crystal & system & theory & remark & result \\
\hline
Si(110):H with one H on every top-layer Si atom, after uptake of 1.6 HCl per nm² & 1.25 nm² cell & r2SCAN+rVV10 & a rebuilt layer, which a real surface needn't reach & mean QTAIM (Bader) atomic charge of added Cl bonded to 1 Si -0.78 e; mean length of the Cl-Si bonds formed by added Cl with Si coordination number 1 2.058 Å \\
elementary step CCHCHCCHC* → CCHCHC* + CHC* on Rh(111) at an N precoverage of 4.0 nm⁻² & 1.01 nm² cell & optB88-vdW//rev-vdW-DF2 & the same calculation in rev-vdW-DF2 missed its lab check on clean surfaces' barriers; the layer rearranges into a higher form than its reference, and a lower one may exist & intrinsic activation energy of the surface step, from the adsorbed reactant 1.53 eV \\